First-principles data

BiGaTi2S6 (P21/m) by DFT-r2SCAN → occupation n_6s per Bi atom 1.9, occupied Bi 6s band center relative to the Fermi level -11.49 eV, occupation n_6p per Bi atom 2.2, occupation n_4s per Ga atom 1.0, occupied Ga 4s band center relative to the Fermi level -8.88 eV, occupation n_4p per Ga atom 1.7
BeCdSn2As4 (I-4) by r2SCAN+rVV10 → occupation n_4d per Cd atom 10, VBM-referenced center of mass of the occupied Cd 4d partial DOS -8.53 eV, occupation n_5s per Sn atom 1.3, VBM-referenced center of mass of the occupied Sn 5s partial DOS -7.99 eV, occupation n_5p per Sn atom 2.2, occupation n_4s per As atom 1.6
C6H18AsO6P3S6 (P-1) by r2SCAN+rVV10 → occupation n_3p per S atom 4.5, VBM-referenced center of mass of the occupied S 3p partial DOS -1.79 eV
CsRbCdSn (P21/m) by DFT-r2SCAN → occupation n_5s per Sn atom 1.7, VBM-referenced center of mass of the occupied Sn 5s partial DOS -6.23 eV, occupation n_5p per Sn atom 3.9, VBM-referenced center of mass of the occupied Sn 5p partial DOS -0.92 eV
ScInSn (Cmcm) by DFT-r2SCAN → occupation n_3d per Sc atom 1.9, occupied Sc 3d band center relative to the Fermi level -1.59 eV, occupation n_5s per In atom 1.2, occupied In 5s band center relative to the Fermi level -5.35 eV, occupation n_5p per In atom 2.1, occupied In 5p band center relative to the Fermi level -3.24 eV
Ca2Cu4GeSi (P-3m1) by DFT-r2SCAN → occupation n_3d per Cu atom 9.8, occupied Cu 3d band center relative to the Fermi level -3.59 eV, occupation n_4s per Ge atom 1.6, occupied Ge 4s band center relative to the Fermi level -9.36 eV, occupation n_4p per Ge atom 3.9, occupied Ge 4p band center relative to the Fermi level -3.34 eV
Rb2Ni3PdF12 (R-3m) by r2SCAN+U → occupation n_4p per Rb atom 6.0, VBM-referenced center of mass of the occupied Rb 4p partial DOS -9.04 eV, occupation n_3d per Ni atom 8.1, VBM-referenced center of mass of the occupied Ni 3d partial DOS -2.14 eV, occupation n_4d per Pd atom 7.6, VBM-referenced center of mass of the occupied Pd 4d partial DOS -4.85 eV
Mn2SnS6 (C2/m) by r2SCAN+rVV10 → occupation n_3d per Mn atom 5.2, VBM-referenced center of mass of the occupied Mn 3d partial DOS -3.55 eV, occupation n_5s per Sn atom 1.2, VBM-referenced center of mass of the occupied Sn 5s partial DOS -8.42 eV, occupation n_5p per Sn atom 2.0, occupation n_3p per S atom 4.6
Rb3Fe2Cl9 (P-3m1) by r2SCAN+U+rVV10 → occupation n_4p per Rb atom 6.0, VBM-referenced center of mass of the occupied Rb 4p partial DOS -8.49 eV, occupation n_3d per Fe atom 5.8, VBM-referenced center of mass of the occupied Fe 3d partial DOS -5.70 eV, occupation n_3p per Cl atom 5.6, VBM-referenced center of mass of the occupied Cl 3p partial DOS -1.48 eV
LiNiScF6 (P42nm) by r2SCAN+U → occupation n_3d per Ni atom 8.1, VBM-referenced center of mass of the occupied Ni 3d partial DOS -1.37 eV, occupation n_3d per Sc atom 1.0, VBM-referenced center of mass of the occupied Sc 3d partial DOS -3.37 eV, occupation n_2p per F atom 5.7, VBM-referenced center of mass of the occupied F 2p partial DOS -2.72 eV
La6NiGa2 (P-62m) by DFT-r2SCAN → occupation n_4s per Ga atom 1.2, occupied Ga 4s band center relative to the Fermi level -5.76 eV, occupation n_4p per Ga atom 2.0, occupied Ga 4p band center relative to the Fermi level -1.23 eV
K2S2O7 (C2/c) by DFT-r2SCAN → occupation n_3p per K atom 6.0, VBM-referenced center of mass of the occupied K 3p partial DOS -10.63 eV, occupation n_3p per S atom 1.3, VBM-referenced center of mass of the occupied S 3p partial DOS -6.05 eV, occupation n_2p per O atom 4.9, VBM-referenced center of mass of the occupied O 2p partial DOS -2.64 eV
BaAu2As4 (Fddd) by r2SCAN+rVV10 → occupation n_4p per As atom 3.6, VBM-referenced center of mass of the occupied As 4p partial DOS -3.37 eV
CaGa2Te4 (I422) by r2SCAN+rVV10 → occupation n_4s per Ga atom 1.2, VBM-referenced center of mass of the occupied Ga 4s partial DOS -6.71 eV, occupation n_4p per Ga atom 1.9, occupation n_5s per Te atom 1.7, VBM-referenced center of mass of the occupied Te 5s partial DOS -10.64 eV, occupation n_5p per Te atom 4.5
Ag6GeO4(SO4) (I41/amd) by DFT-r2SCAN → occupation n_3p per S atom 1.2, occupied S 3p band center relative to the Fermi level -7.78 eV, occupation n_2p per O atom 5.0, occupied O 2p band center relative to the Fermi level -4.38 eV
HfIn2 (Pnma) by DFT-r2SCAN → occupation n_5d per Hf atom 3.2, occupied Hf 5d band center relative to the Fermi level -1.86 eV, occupation n_5s per In atom 1.0, occupied In 5s band center relative to the Fermi level -5.93 eV, occupation n_5p per In atom 2.1, occupied In 5p band center relative to the Fermi level -3.41 eV
Nb4AuAl (Cmmm) by DFT-r2SCAN → occupation n_4d per Nb atom 4.3, occupied Nb 4d band center relative to the Fermi level -1.98 eV, occupation n_5d per Au atom 9.5, occupied Au 5d band center relative to the Fermi level -5.69 eV, occupation n_3p per Al atom 2.4, occupied Al 3p band center relative to the Fermi level -3.30 eV
C5H11N3S (P21/c) by r2SCAN+rVV10 → occupation n_3p per S atom 4.4, VBM-referenced center of mass of the occupied S 3p partial DOS -1.28 eV
Ta5Ru6Ga (Immm) by DFT-r2SCAN → occupation n_4p per Ga atom 2.4, occupied Ga 4p band center relative to the Fermi level -4.30 eV
Gd3Y13O24 (P1) by DFT-r2SCAN → occupation n_5d per Gd atom 1.2, VBM-referenced center of mass of the occupied Gd 5d partial DOS -2.00 eV, occupation n_4f per Gd atom 7.1, VBM-referenced center of mass of the occupied Gd 4f partial DOS -1.73 eV, occupation n_4d per Y atom 1.2, VBM-referenced center of mass of the occupied Y 4d partial DOS -1.99 eV
Sb2S3 (P-1) by r2SCAN+rVV10 → occupation n_5s per Sb atom 1.8, VBM-referenced center of mass of the occupied Sb 5s partial DOS -8.20 eV, occupation n_5p per Sb atom 2.4, occupation n_3p per S atom 4.6, VBM-referenced center of mass of the occupied S 3p partial DOS -2.32 eV
ZrP2S6 (P42/m) by DFT-r2SCAN → occupation n_4d per Zr atom 2.6, occupation n_3p per P atom 2.9, occupation n_3p per S atom 4.5, VBM-referenced center of mass of the occupied S 3p partial DOS -2.50 eV
Pd3Te2Se2 (C2/m) by DFT-r2SCAN → occupation n_4p per Se atom 4.4, occupied Se 4p band center relative to the Fermi level -3.34 eV
Ti13Co8Al9 (R3m) by DFT-r2SCAN → occupation n_3d per Ti atom 2.9, occupied Ti 3d band center relative to the Fermi level -1.94 eV, occupation n_3d per Co atom 7.9, occupied Co 3d band center relative to the Fermi level -2.21 eV, occupation n_3p per Al atom 2.6, occupied Al 3p band center relative to the Fermi level -3.13 eV